Computed values

## Fr₉Bi₂Sb [Immm]
HSE06 results
E_form: -0.29 eV per atom

## CsRb2TcO4 [I-42m]
r²SCAN results
remark: doubtful: the cells may be in different spin or electronic states, so their differences needn't come from the stated change
E_form: -1.70 eV per atom